DFT results

We ran LDA on a two-dimensional (2D) nanosheet of trigonal Lu2SnCl2 in #164 (1-layer slab) and found that its near-Fermi-level density of states (DOS, window half-width ≈ 0.2 eV) is 0.295 states/eV per atom.
We ran r2SCAN+rVV10 on tetragonal NiZrGeAs (100) in #129 (7.4-Å-thick slab) and found that its near-Fermi-level density of states (DOS, window half-width ≈ 0.2 eV) is 0.758 states/eV per atom.
When hexagonal TaW2MoP4 (11-20) in #187 (4.8-Å-thick slab) is calculated with GGA-PBEsol, the near-Fermi-level density of states (DOS, window half-width ≈ 0.2 eV) is 0.380 states/eV per atom.
We ran r2SCAN+D3(BJ)-ATM on monoclinic Ba3LaO4 (010) in #12 (3.8-Å-thick slab) and found that its near-Fermi-level density of states (DOS, window half-width ≈ 0.2 eV) is 0.354 states/eV per atom.
We ran BLYP on Ta3W2Mo3 in Immm and found that its near-Fermi-level density of states (DOS, window half-width ≈ 0.2 eV) is 0.448 states/eV per atom.
When monoclinic MnAu2Ag6 (001) in #12 (18.1-Å-thick slab) is calculated with r²SCAN (remark: doubtful), the near-Fermi-level density of states (DOS, window half-width ≈ 0.2 eV) is 0.293 states/eV per atom.
When tetragonal HfTaC2 (100) in #129 (9.6-Å-thick slab) is calculated with r²SCAN, the near-Fermi-level density of states (DOS, window half-width ≈ 0.2 eV) is 0.338 states/eV per atom.
When the (110) surface of Co3Pt5 in P4/mmm (7.6 Å film) is calculated with r²SCAN, the near-Fermi-level density of states (DOS, window half-width ≈ 0.2 eV) is 0.908 states/eV per atom, the degree of spin polarisation around EF is -46.74 % and the maximum spin magnetic moment on a single atom is 2.264 μ_B.
When orthorhombic NbPtSi (110) in #62 (9.8-Å-thick slab) is calculated with optB88-vdW, the near-Fermi-level density of states (DOS, window half-width ≈ 0.2 eV) is 0.731 states/eV per atom.
We ran GGA-PBEsol on hexagonal Y2Rh3Si (10-10) in #194 (14.2-Å-thick slab) and found that its near-Fermi-level density of states (DOS, window half-width ≈ 0.2 eV) is 0.598 states/eV per atom.
We ran GGA-PBEsol on tetragonal Ti2Pt2In (100) in #127 (3.7-Å-thick slab) and found that its near-Fermi-level density of states (DOS, window half-width ≈ 0.2 eV) is 1.737 states/eV per atom.
When tetragonal CaIr2SiGe (100) in #107 (4.1-Å-thick slab) is calculated with r²SCAN, the near-Fermi-level density of states (DOS, window half-width ≈ 0.2 eV) is 0.619 states/eV per atom.
When tetragonal Y2CoAl4Ge2 (001) in #139 (9.7-Å-thick slab) is calculated with r²SCAN, the near-Fermi-level density of states (DOS, window half-width ≈ 0.2 eV) is 0.606 states/eV per atom.
When rhombohedral Ti3MoC4 (11-20) in #166 (6.1-Å-thick slab) is calculated with r2SCAN+rVV10, the near-Fermi-level density of states (DOS, window half-width ≈ 0.2 eV) is 0.418 states/eV per atom.
When the (110) surface of MnFe4PtNi4 in P4mm (7.2 Å film) is calculated with BEEF-vdW, the near-Fermi-level density of states (DOS, window half-width ≈ 0.2 eV) is 1.020 states/eV per atom, the degree of spin polarisation around EF is -58.76 % and the maximum spin magnetic moment on a single atom is 3.969 μ_B.
We ran vdW-DF3-opt1 on tetragonal Sn2Si3C2Ge3 (100) in #119 (5.6-Å-thick slab) and found that its near-Fermi-level density of states (DOS, window half-width ≈ 0.2 eV) is 0.482 states/eV per atom.